Simulation summary

HSE06+D3(BJ) gives an O dangling bond (backed by three Hf) with Cl in place of the O near the interface of amorphous HfO2 on monolayer MoS2 (1.5 Å from interface 2 on the amorphous HfO2 side) (remark: one site in one model; not checked against measurements) a passivation reaction energy (negative if exothermic) exchanging atoms with Cl2 molecules and O2 molecules (Fermi level at mid-gap of monolayer MoS2) of -0.52 eV.